Computed values

[r2SCAN meta-GGA] SmCuSn in P63mc: resistivity rise at 300 K = 0.35 % per K, resistivity at 77 K = 6.1 μΩ cm, resistivity of 8nm wire along best of three axes at 300 K = 85 μΩ cm, current weighted mean free path at 300 K = 31 nm, Drude lifetime at 300 K = 44 fs, electronic thermal conductivity by Wiedemann Franz at 300 K = 22 W/(m K)
[PBEsol + SOC] SrNiSn3 in I4mm: resistivity rise at 300 K = 0.35 % per K, resistivity at 77 K = 4.1 μΩ cm, resistivity of 8nm wire along best of three axes at 300 K = 40 μΩ cm, current weighted mean free path at 300 K = 10 nm, Drude lifetime at 300 K = 14 fs, electronic thermal conductivity by Wiedemann Franz at 300 K = 35 W/(m K)
[PBEsol + SOC] cubic Al1 Au1 Sr1 in P213: resistivity rise at 300 K = 0.35 % per K, resistivity at 77 K = 9.7 μΩ cm, resistivity of 8nm wire along best of three axes at 300 K = 95 μΩ cm, current weighted mean free path at 300 K = 10 nm, Drude lifetime at 300 K = 20 fs, electronic thermal conductivity by Wiedemann Franz at 300 K = 15 W/(m K)
[r2SCAN meta-GGA] trigonal In2 Te1 in P-3m1: resistivity rise at 300 K = 0.34 % per K, resistivity at 77 K = 7.4 μΩ cm, resistivity of 8nm wire along best of three axes at 300 K = 52 μΩ cm, current weighted mean free path at 300 K = 7.9 nm, Drude lifetime at 300 K = 7.5 fs, electronic thermal conductivity by Wiedemann Franz at 300 K = 22 W/(m K)
[r2SCAN meta-GGA] iridium: resistivity rise at 300 K = 0.36 % per K, resistivity at 77 K = 0.69 μΩ cm, resistivity of 8nm wire along best of three axes at 300 K = 10 μΩ cm, current weighted mean free path at 300 K = 8.6 nm, Drude lifetime at 300 K = 8.9 fs, electronic thermal conductivity by Wiedemann Franz at 300 K = 160 W/(m K)
[r2SCAN meta-GGA] hexagonal Sn1 Y1 Zn1 in P63/mmc: resistivity rise at 300 K = 0.35 % per K, resistivity at 77 K = 5.6 μΩ cm, resistivity of 8nm wire along best of three axes at 300 K = 71 μΩ cm, current weighted mean free path at 300 K = 18 nm, Drude lifetime at 300 K = 31 fs, electronic thermal conductivity by Wiedemann Franz at 300 K = 23 W/(m K)
[r2SCAN meta-GGA] Pd3In7 in Im-3m: resistivity rise at 300 K = 0.34 % per K, resistivity at 77 K = 2.7 μΩ cm, resistivity of 8nm wire along best of three axes at 300 K = 43 μΩ cm, current weighted mean free path at 300 K = 17 nm, Drude lifetime at 300 K = 16 fs, electronic thermal conductivity by Wiedemann Franz at 300 K = 58 W/(m K)
[r2SCAN meta-GGA] tetragonal Au4 Sc1 Y1 in P4/mmm: resistivity rise at 300 K = 0.35 % per K, resistivity at 77 K = 2.3 μΩ cm, resistivity of 8nm wire along best of three axes at 300 K = 28 μΩ cm, current weighted mean free path at 300 K = 15 nm, Drude lifetime at 300 K = 21 fs, electronic thermal conductivity by Wiedemann Franz at 300 K = 62 W/(m K)